First-principles data

We ran r2SCAN+rVV10//rev-vdW-DF2 on the reaction CH2CC* + O* → CHCC* + OH* on Ru(0001) (remark: the same calculation in rev-vdW-DF2 missed its lab check) and found that its activation energy relative to the separately adsorbed reactants is 1.89 eV.

When the bimolecular surface reaction of Al(CH$_3$)$_3$ and MoOCl$_3$ adsorbates to Al(CH$_3$)$_3$Cl and MoOCl$_2$ adsorbates on the (110) face of molybdenum is calculated with rev-vdW-DF2 (remark: this method missed its lab check; only an estimate, as no saddle converged), the activation energy relative to the separately adsorbed reactants is 1.03 eV.